Calculated properties

Calculations on the (110) facet of BaPbS4 (I4) with DFT (r2SCAN) yield a surface formation energy of 0.5 J/m2. Calculations on the (0001) facet of Pd2GaSn3 (R-3m) (slab: large) with RPBE yield an E_ad of C using RPBE of 4.69 eV, a ΔE_CH3* (RPBE) of 0.93 eV and a DFT-RPBE adsorption energy of atomic carbon minus that of CH3 of 3.76 eV. Calculations on the (0001) facet of 2H-NbS2 (P63/mmc) with r²SCAN+rVV10 yield a surface formation energy of 0.2 J/m2. With hybrid DFT (HSE06), we obtain for Al3BC (P63mc) a calculated E_g^dir of 1.97 eV. With DFT (r2SCAN), we obtain for neutral V_Sc in ScPt5 (Cmmm) (Sc-rich) an E_form of 5.2 eV. Calculations on ThZnAsN (P4/nmm) with r²SCANh yield a calculated E_gap of 1.2 eV. With DFT (r2SCAN), we obtain for the (0001) facet of W31N48 (P-31m) a surface formation energy of 1.8 J/m2. Calculations on RhPdCu2ZnAl3 (P4mm) with DFT (r2SCAN) yield a DOS(E_F) of 0.28 per eV per atom. With DFT (r2SCAN), we obtain for Ta4W3As2 (I4/mmm) a shear elastic modulus of 99 GPa and a Young's modulus of 237 GPa. With hybrid DFT (HSE06), we obtain for ordered Sc0.2Ga0.8N (R3m) a calculated E_gap of 3.1 eV. With DFT (r2SCAN), we obtain for the (100) surface of Pr3Tm2Ru2 (C2/c) an electron work function of 2.4 eV. Calculations on Cd3BeS8 (R3) with DFT (r2SCAN) yield a shallow-donor binding energy in the hydrogenic effective-mass approximation of 78.7 meV, an a_B* of a hydrogen-like donor of 8.0 angstrom and an ε_static (point-charge screening) of 11.7. With hybrid DFT (HSE06), we obtain for Bi4AuMo2ReO16 (P1) a calculated E_gap of 1.7 eV. With DFT (r2SCAN), we obtain for the (114) facet of HfN2 (I4/mcm) an electron work function of 4.0 eV. With r²SCAN+rVV10, we obtain for the (0001) facet of NaNbSe2 (P63/mmc) an E_vac − E_VBM of 2.0 eV. With DFT (r2SCAN), we obtain for the (112) facet of LaIrO3 (Pnma) a surface formation energy of 1.6 J/m2. Calculations on K2GeAs2 (Ibam) with hybrid DFT (HSE06) yield a calculated E_g^dir of 1.60 eV and a calculated SOC-corrected band gap of 1.54 eV. Calculations on the (132) facet of GaAl2N3 (Imm2) with DFT (r2SCAN) yield a surface formation energy of 2.4 J/m2. With DFT (r2SCAN), we obtain for the (120) facet of orthorhombic CaVO3 (Pnma) an electron work function of 4.1 eV. Calculations on the (001) facet of Ag2Al2SeS3 (C2) with band alignment (HSE06, as a correction to r²SCAN+rVV10) (remark: from the mean of two faces 0.4 eV apart) yield a HSE06 minimum band offset relative to rutile TiO2 of -1.69 eV, a VBO relative to rutile TiO2 (HSE06, positive for a VBM below that of the rutile) of -1.69 eV and a HSE06 electron injection barrier from rutile TiO2 at the most stable facet of 1.26 eV. With r²SCAN+rVV10, we obtain for Ba6Sc2HfNbO12Br2 (P4mm) (face: (2 1 0)) an average surface energy γ_avg of the Wulff particle of 0.43 J/m2, a percentage of total facet area from the dominant form in the equilibrium morphology of 73 % and a degree of elongation of the equilibrium particle shape of 1. Calculations on Sc2Ni2Sn (P4/mbm) with DFT (r2SCAN) yield a heat of formation of -0.6 eV atom⁻¹. With DFT (r2SCAN), we obtain for Y13N15 (P4/nmm) a degree of elongation of the equilibrium particle shape of 1 and a percentage of total facet area from the dominant form in the equilibrium morphology of 98 %. Calculations on chalcopyrite MgSnAs2 with G0W0 with spin-orbit coupling yield a calculated E_gap of 1.4 eV. With DFT (PBEsol), we obtain for the (0001) facet of Ta6CN2 (P-31m) an electron work function of 4.8 eV. With hybrid DFT (HSE06), we obtain for wurtzite-stannite Cu2CdGeS4 (Pmn21) a calculated E_gap of 1.7 eV. When Cu2CdGeS4 (Pmn21) is measured, the band gap is 2.05 eV (orthorhombic). Calculations on half-Heusler HfPdSn with r²SCAN+rVV10 yield a heat of formation of -0.8 eV atom⁻¹. Calculations on the (210) facet of MnCo10Al9 (I4/m) with PET-MAD, on structures that it relaxed and DFT didn't (remark: on (210), nearest to Co) yield an activation energy for N2* dissociation (ML potential energies and geometries) of 0.74 eV and an energy of the N2 dissociation transition state, optimised and evaluated with a machine-learned interatomic potential of -0.08 eV. With hybrid DFT (HSE06), we obtain for AgCd2AlS4 (Pmn21) a calculated E_gap of 2.6 eV. With DFT (r2SCAN), we obtain for Gd2C (P-3m1) a volume of 23 Å3/atom. With DFT (r2SCAN), we obtain for CeNi2Zn3 (P6/mmm) a crystallographic density D_x of 8.05 g/cm^3, a decomposition energy (negative if stable) of -12 meV per atom, a cohesive energy of 3.31 eV atom⁻¹ and a DOS(E_F) of 0.83 per eV per atom. Calculations on ZnB6N6 (Pmm2) with hybrid DFT (HSE06) yield a calculated E_gap of 0.0 eV.